compound	case	method	remark	result
α-cristobalite SiO2(101) surface with 4.9 single silanol groups per nm²	band of the scissor of CH2 bonded to C and Si (one mode per cell) at the reacting site after the step O-H* + Si(nPr)Cl3 → O-Si(nPr)Cl2* + HCl, 1.6 nm² per periodic cell	rev-vdW-DF2	such values missed their lab check in r2SCAN+rVV10; the product may have lower forms	harmonic wavenumber 1383 cm-1
H/Si(001)-(2×1)	band of the rock of BH2 bonded to Ge and Si (mixed with the bend of SiH bonded to three Si; one mode per cell) at the reacting site after the step BH3(g) + H* → BH2* + H2(g) (at a surface Ge atom next to Si), 2.4 nm² per periodic cell	r2SCAN+rVV10	the product may have lower forms	harmonic wavenumber 604 cm-1; harmonic wavenumber with D in place of H 474 cm-1
monoclinic HfO2	N_i-Nb_Hf associate, charge +4, C1 symmetry, local vibrational mode: the highest of 2	PBEsol at r2SCAN's lattice	its lab check passed, but had no case like this	harmonic wavenumber 988 cm-1
hydroxylated α-Al2O3(0001) with a bridging OH density of 15.3 nm⁻²	band of the bend of OH bonded to two Al (the 2nd highest in wavenumber of 3 such; one mode per cell) at the reacting site before the step O-H* + MoOCl4 → O-MoOCl3* + HCl, 1.4 nm² per periodic cell	DFT-PBEsol	such values missed their lab check in r2SCAN+rVV10; less sure, as it couples to atoms that were held	harmonic wavenumber 779 cm-1
β-Si3N4(0001) with surface densities of 6.0 nm⁻² for NH2 and 6.0 nm⁻² for NH	band of the N-H stretch of hydrogen-bonded NH2 bonded to two Si (the higher in wavenumber of 2 such; one mode per cell) at the reacting site before the step N-MoF5* + NH3 → N-MoF4(NH2)* + HF (earlier: MoF6 binds at N-H and loses F as HF; one surface proton had also moved), 1.5 nm² per periodic cell	r2SCAN+rVV10	such values missed their lab check in r2SCAN+rVV10	harmonic wavenumber 3002 cm-1; harmonic wavenumber with D in place of H 2193 cm-1